Simulation summary

| Compound | Case | Method | In–O(leaving group) distance [Å] | abs(ν_imag) [cm-1] | r(In–O, forming) [Å] | ∠(incoming group···central atom–leaving group) [degrees] |
|---|---|---|---|---|---|---|
| TS1 for In–O cleavage by H3PO4 in the In2O3 cluster model In(OH)2(H2O)-OIn(OH)2(H2O) in aqueous solution | 3 further explicit waters, etchant at 1 mol/L, a path on which the metal first binds the new group; at this point: In-O forms | B3LYP-D4/C-PCM | 2.151 | 50 | 2.880 | 75 |